DFT results

When a Si dangling bond (backed by two Si and one Ge, a model of the Pb1 centre) with added F near the interface of SiO2 layer on Si0.75Ge0.25(001) strained to match silicon in-plane (in the Si0.75Ge0.25, 1.0 Å away from interface 1) is calculated with HISS (remark: one site in one model; shallow levels aren't counted; a lower structure may be missing), the stable charge across the gap of Si0.75Ge0.25 is 0.00 e.